Stillinger-Weber (force field) run on CdZn3S3Se (Pm), +1.5% biaxial strain in the (001) plane finished: strain energy per atom = 3.945 meV/atom, mean biaxial stress (tension positive) = 1.919 GPa